Calculated properties

| compound | space group | case | method | remark | result | lab value |
|---|---|---|---|---|---|---|
| Hf3InO | Cmcm | +3% biaxial strain in the (001) plane | DFT (r2SCAN) | - | D(E) averaged from about 0.2 eV below to about 0.2 eV above EF 0.489 states/eV per atom; mean in-plane normal stress in the tension-positive convention 6.085 GPa | - |
| SrHfPb2O6 | F-43m | - | hybrid DFT (HSE06) | - | calculated minimum direct band gap 4.195 eV; median of the optical transition energies 8.527 eV | - |
| Sn3HfSSe7 | Cm | - | hybrid DFT (HSE06) | - | calculated minimum direct band gap 0.999 eV | - |
| A15 Cr3Rh | Pm-3n | -0.5% biaxial strain in the (001) plane | SevenNet-l3i5 (machine-learned potential) | - | mean atomic volume 12.4 Å³/atom | - |
| ZrCdAl2 | P4/mmm | in the ZrGaAl2 lattice | MACE-MPA-0 (machine-learned potential) | - | C44 95.55 GPa; isotropic Poisson ratio (VRH) 0.272; longitudinal acoustic velocity (polycrystalline average) 6.696 km/s; transverse elastic wave velocity in the polycrystal 3.750 km/s; Debye temperature from elastic constants 483.5 K | - |
| VNiGe | P-6m2 | - | SevenNet-l3i5 (machine-learned potential) | without LO-TO splitting | highest optical phonon frequency at Γ 314 cm⁻¹ | - |
| C4Cl4S3 | P-1 | at 1.5 GPa | r²SCAN+D3(BJ) | - | harmonic mean of the directional hole effective masses 3.285 m0 | - |
| PdNiAu6 | I4/mmm | +1% isotropic strain within the (001) plane | PET-OMat-S (machine-learned potential) | - | mean atomic volume 16.7 Å³/atom | - |
| KLaSn2O6 | I-42m | +1% isotropic strain within the (001) plane | DFT (r2SCAN) | - | out-of-plane strain normal to (001) -0.695 % | - |
| Ba2Rh2Zn | Immm | - | DFT (r2SCAN) | - | formation energy per atom -0.32 eV per atom | - |
| RbAuF6 | R-3 | - | PBEsol+D3(BJ) | - | harmonic mean of the directional hole effective masses 4.463 m0 | - |
| GeS2 | I-42d | - | DFT-PBEsol | - | harmonic mean of the directional hole effective masses 0.571 m0 | - |
| Bi2LaAlO6 | P4/mmm | - | MS0 | - | reflectivity R(λ = 589 nm) 43.20 %; index of refraction at 589 nm 4.060; imaginary part of the refractive index at 589 nm 1.728; index of refraction at 193 nm 0.499; imaginary part of the refractive index at 193 nm 0.915 | - |
| CsCl-type RhHf | - | - | PBEsol+DMFT | - | calculated Eg 0.00 eV | RhHf (phase not stated): band gap 0 eV (a metal, no gap) |
| B6NP5 | Pmm2 | -3% biaxial strain in the (001) plane | DFT (r2SCAN) | - | calculated Eg 0.96 eV | - |
| LiScInAl | Pmmm | - | PET-OMAD-S (machine-learned potential) | doubtful: it relaxed to a cell whose proportions differ from the given one's by over 8% | frequency of the lowest Γ-point optical mode (negative values denote imaginary frequencies) 63.18 cm⁻¹ | - |